DFT results

| crystal | case | functional | remark | Al(attacked)–O(leaving) distance [angstrom] | separation between the Al under attack and the incoming molecule's attacking H [angstrom] | distance d(H–H) between the molecule's attacking atom and the atom being transferred [angstrom] | leaving O–transferred H separation [angstrom] |
|---|---|---|---|---|---|---|---|
| Al2SiO5 (amorphous) | reaction Al-O + H2 → Al-H + H-O of one molecule with one Al-O bond, precursor complex for attack at the Al of one AlO4 unit, on a typical 1.74 Å bond whose leaving O is shared by 3 Al at 100° and 129° to it | r2SCAN+rVV10 | a learned potential made the glass | 1.77 | 2.19 | 0.74 | 2.07 |